tetragonal CdMg4S5 (I-4m2, tetragonal), Mg(i) center by r2SCAN with HSE06 band edges (remark: further charges may be stable) → number of unpaired electrons (q = +2) 0.00, number of unpaired electrons (q = +1) 1
rhombohedral TaBa3NaO6 (R-3c, rhombohedral), Mg(Na) center by r2SCAN with HSE06 band edges (remark: further charges may be stable) → number of unpaired electrons (q = +1) 0.00, number of unpaired electrons (q = 0) 1
tetragonal scheelite bismuth vanadium tetraoxide, H(i) center by r2SCAN with HSE06 band edges → number of unpaired electrons (q = +1) 0.00, number of unpaired electrons (q = 0) 1
PX-phase lead(II) titanate, F(O) center, site 8h at 0.26 0.55 0 by r2SCAN with HSE06 band edges (remark: further charges may be stable) → number of unpaired electrons (q = +1) 0.00, number of unpaired electrons (q = 0) 1